tau-boride Co$_{21}$Al$_{2}$B$_{6}$, dilute Pb solute; r²SCAN; heat of solution of Pb: 1.58 eV; heat of solution of Pb at saturation: 1.58 eV; change of volume by one atom of Pb: 8.1 Å³